Compound & Theory & Remark & Bond dissociation enthalpy at 298 K [kJ/mol] & Reaction entropy at 298 K and 1 bar [J/(mol K)] \\
\hline
gas-phase reaction Pt(CO)3(SMe2) → Pt(CO)3 + Me2S & PBE0-D3(BJ) & not checked against measurements & 45.1 & 146 \\